Compound & Space group & Case & experiment & Theory & Result \\
\hline
MgHfPb2O6 & F-43m & - & - & DFT-r2SCAN & threshold energy for strong absorption (10 per micrometer) 3.591 eV; optical reflectivity at a wavelength of 589 nm 17.02 %; index of refraction n for 589 nm light 2.405; optical constant k at λ = 589 nm 0.000; index of refraction n for 193 nm light 1.887; optical constant k at λ = 193 nm 1.375 \\
SbOBr & P4/nmm & - & - & DFT (LDA) & threshold energy for strong absorption (10 per micrometer) 2.921 eV; optical reflectivity at a wavelength of 589 nm 27.03 %; index of refraction n for 589 nm light 3.166; optical constant k at λ = 589 nm 0.001; index of refraction n for 193 nm light 1.220; optical constant k at λ = 193 nm 1.816 \\
ordered W$_{0.75}$Mo$_{0.25}$O$_3$ & I4mm, no. 107 & uniaxial strain ∥ [100]: +2.4% & - & GW (G0W0 from r2SCAN) & threshold energy for strong absorption (10 per micrometer) 2.222 eV; optical reflectivity at a wavelength of 589 nm 26.18 %; index of refraction n for 589 nm light 3.053; index of refraction n for 193 nm light 1.210; optical constant k at λ = 193 nm 1.143 \\
AsCaO$_8$PSr$_2$ & R3m, no. 160 & - & - & DFT-PBEsol & threshold energy for strong absorption (10 per micrometer) 5.620 eV; optical reflectivity at a wavelength of 589 nm 9.727 %; index of refraction n for 589 nm light 1.906; optical constant k at λ = 589 nm 0.000; index of refraction n for 193 nm light 2.470; optical constant k at λ = 193 nm 0.556 \\
AlBiMg$_2$O$_6$ & R3, no. 146 & - & - & DSH & threshold energy for strong absorption (10 per micrometer) 4.191 eV; optical reflectivity at a wavelength of 589 nm 12.26 %; index of refraction n for 589 nm light 2.078; optical constant k at λ = 589 nm 0.000; index of refraction n for 193 nm light 1.723; optical constant k at λ = 193 nm 0.711 \\
Ga$_2$SeSi & I-42d, no. 122 & [100], [001] shear strain component = +1.5% & - & DFT-r2SCAN & threshold energy for strong absorption (10 per micrometer) 2.065 eV; optical reflectivity at a wavelength of 589 nm 40.69 %; index of refraction n for 589 nm light 4.450; optical constant k at λ = 589 nm 0.556; index of refraction n for 193 nm light 1.308; optical constant k at λ = 193 nm 2.565 \\
Xe & Im-3m & at 0.5 GPa & Xe (solid, Fm-3m) at ambient pressure: refractive index 1.49 (at 488 nm, 60 K) & GW (G0W0 from HSE06) & threshold energy for strong absorption (10 per micrometer) 10.08 eV; optical reflectivity at a wavelength of 589 nm 3.983 %; index of refraction n for 589 nm light 1.499; optical constant k at λ = 589 nm 0.000; index of refraction n for 193 nm light 1.607; optical constant k at λ = 193 nm 0.000 \\
ZrS2O8 & C2/m & on the lattice of PtS2O8 & - & rev-vdW-DF2 & threshold energy for strong absorption (10 per micrometer) 4.264 eV; optical reflectivity at a wavelength of 589 nm 9.427 %; index of refraction n for 589 nm light 1.886; optical constant k at λ = 589 nm 0.000; index of refraction n for 193 nm light 1.990; optical constant k at λ = 193 nm 0.218 \\